Computed values

Measurements on CdTiO3 (perovskite, Pnma) find a shear modulus of 98 GPa (isotropic aggregate value).
Q: What does r2SCAN meta-GGA give for ilmenite cadmium metatitanate (R-3)?
A: The rigidity modulus is 57 GPa and the E-modulus is 153 GPa.

Q: What does r2SCAN meta-GGA give for Fe5Pt4Ge (P4/m)?
A: The rigidity modulus is 78 GPa and the E-modulus is 208 GPa.

Q: What does r2SCAN meta-GGA give for CsRh10Al8Te2 (I4/mmm)?
A: The rigidity modulus is 60 GPa and the E-modulus is 147 GPa.

Task: estimate the DFT (PBEsol) result for SrY3Si4 (Pmmn).
Answer: rigidity modulus 55 GPa and E-modulus 132 GPa

Q: What does r2SCAN meta-GGA give for PaCo2Si2 (I4/mmm)?
A: The rigidity modulus is 105 GPa and the E-modulus is 262 GPa.

Task: estimate the r2SCAN+U result for CuMg30MnO32 (P4/mmm).
Answer: rigidity modulus 121 GPa and E-modulus 293 GPa

Q: What does r2SCAN+rVV10 give for CsRb3MgBr6 (R-3c)?
A: The rigidity modulus is 8.3 GPa and the E-modulus is 21.3 GPa.

Q: What does r2SCAN meta-GGA give for Sr3LaAlNb4SiO14 (P21)?
A: The rigidity modulus is 49 GPa and the E-modulus is 130 GPa.

Q: What does r2SCAN meta-GGA give for PrNiSiN (P4/nmm)?
A: The rigidity modulus is 78 GPa and the E-modulus is 201 GPa.

Q: What does r2SCAN meta-GGA give for Pd6GaSb (P4/mmm)?
A: The rigidity modulus is 56 GPa and the E-modulus is 152 GPa.

Q: What does r2SCAN meta-GGA give for Cu8NiIn7Te16 (P-4)?
A: The rigidity modulus is 20 GPa and the E-modulus is 54 GPa.

Task: estimate the r2SCAN meta-GGA result for Ti4Ge2N3 (P63/mmc).
Answer: rigidity modulus 117 GPa and E-modulus 294 GPa